DFT results

compound & symmetry & theory & compression modulus [GPa] & expt. \\
\hline
Ni6CrO8 & Fm-3m & r2SCAN+U+rVV10 & 188 & - \\
Sr9O7 & R-3m & PBEsol & 58 & - \\
rhombohedral NiBe$_2$ & No. 160 & r2SCAN & 164 & - \\
hexagonal PtAu$_3$ & No. 194 & r2SCAN & 178 & - \\
Zn8Si18O41(BO3)2 & C2 & r2SCAN & 41 & - \\
orthorhombic ScHf$_2$Ir$_2$PdBiSb$_2$ & No. 44 & r2SCAN & 138 & - \\
cubic Y$_2$Zr$_6$N$_7$ & No. 225 & PBEsol & 214 & - \\
La3Rh2As2O4 & I4/mmm & r2SCAN & 76 & - \\
ScTcC2 & P63/mmc & r2SCAN & 269 & - \\
wulfenite (PbMoO$_4$) & - & r2SCAN+U & 76 & bulk modulus 64 GPa (scheelite type, 298 K, K' fixed at 4) \\
tetragonal GaAlTe$_5$ & No. 82 & r2SCAN+rVV10 & 24 & - \\
monoclinic Na$_3$Li$_3$As$_2$ & No. 11 & r2SCAN & 29 & - \\
orthorhombic InAlN$_2$ & No. 33 & r2SCAN & 174 & - \\
PdPb & Pnma & r2SCAN & 87 & - \\
orthorhombic ScZr$_3$MoTc$_7$ & No. 25 & r2SCAN & 203 & - \\
Sr15LaBi12Br4 & Im-3m & r2SCAN+rVV10 & 32 & - \\
cubic BiPtSe & No. 198 & r2SCAN+rVV10 & 106 & - \\
triclinic Sr$_2$RuPbC$_{24}$H$_{24}$Cl$_8$ & No. 2 & r2SCAN+rVV10 & 46 & - \\
orthorhombic Ba$_2$BiAlSe$_5$ & No. 62 & r2SCAN & 29 & - \\
tetragonal KBa$_2$V$_4$Si$_2$N$_{11}$ & No. 100 & r2SCAN & 106 & - \\
MgBe3O4 & Pmn21 & r2SCAN & 191 & - \\
orthorhombic ZnAlSbSe & No. 31 & r2SCAN+rVV10 & 59 & - \\
tetragonal Na$_2$BaO & No. 129 & r2SCAN & 16 & - \\
tetragonal CuCd$_2$InSe$_4$ & No. 121 & r2SCAN+rVV10 & 59 & - \\
tetragonal ZnAl$_2$Ge & No. 123 & r2SCAN & 80 & - \\
tetragonal Co$_4$IrPt & No. 123 & r2SCAN & 226 & - \\
triclinic NaW$_2$SbO$_8$ & No. 1 & r2SCAN & 38 & - \\
trigonal ScZr$_4$B$_4$C$_3$ & No. 164 & r2SCAN & 219 & - \\
Li4Ti3S8 & R-3m & r2SCAN & 54 & - \\
rhombohedral BiSn$_4$PTe$_4$ & No. 160 & r2SCAN & 32 & - \\
trigonal MgSi$_5$C$_5$ & No. 156 & r2SCAN & 195 & - \\
cubic Na$_6$GaH$_8$ & No. 225 & PBEsol & 23 & - \\